Calculated properties

Within PBE, Ta2WGe6 (space group C222) (-3% uniaxial strain along [100]) is found to have a V/N of 16 A^3/atom.
ordered Ge0.375Si0.625 (space group No. 156) (ε_biax = -2% in the (0001) plane) was studied in GW (G₀W₀@PBE), where its computed electronic band gap equals 0.6 eV.
Within HSE06@PBE, W2MoS3Se3 (space group Cm) (-1.5% biaxial strain in the (001) plane) is found to have a computed electronic band gap of 1.3 eV.
Within PET-OMAD-S (machine-learned potential), Ti3HfSi2Ge2 (space group No. 6) (uniaxial strain ∥ [100]: -3.6%, transverse dimensions constant) is found to have a strain energy of 19.05 meV atom⁻¹ and a σ (uniaxial, tension positive) of -11.30 GPa.
InAlO3 (space group No. 148) was studied in SevenNet-0 (machine-learned potential), where its bulk modulus B equals 175 GPa.
Within PET-MAD-S 1.6 (machine-learned potential), ZnMgNa2As2 (space group No. 115) (ε_biax = +2% in the (001) plane) is found to have a minimum optical phonon frequency ω_min at the Γ point (imaginary modes negative) of 94.58 cm⁻¹.
In the lab, unstrained Cu (fcc, Fm-3m) shows a density of 8.94 g/cm³. Within PBEsol, hcp Cu (space group No. 194) (ε_biax = -2.4% in the (11-20) plane) is found to have a lattice constant a of 2.497 Å, a cell parameter along the c axis of 4.020 Å, a D_calc of 9.483 g/cm3, an average distance from each atom to its closest neighbor of 2.476 Å, a distance from copper to the closest atom in its first coordination shell of 2.476 Å and a longest Cu bond length in the first coordination shell of 2.595 Å.
β-HgS (space group No. 216) was studied in r2SCAN+D3(BJ), where its total energy with respect to the P63mc structure (form 1) equals -1.77 meV atom⁻¹.